Simulation summary

With HSE, we obtain for Fe on B's site in BN (F-43m) (charge -1, spin 2, about D2d symmetry, nucleus: B with 4 N at 1.50 to 1.59 Å, 2.6 Å from the atom with the most spin, mean of 8 alike) (remark: in a test radical the isotropic part was over 25% off the all-electron value) a smallest-magnitude principal value of the ¹¹B hyperfine tensor of -0.38 MHz, an intermediate-magnitude principal value of A(¹¹B) of -0.60 MHz, a largest-magnitude principal value of the ¹¹B hyperfine tensor of 3.32 MHz and a core-polarization contribution to the ¹¹B isotropic hyperfine coupling constant of 0.03 MHz.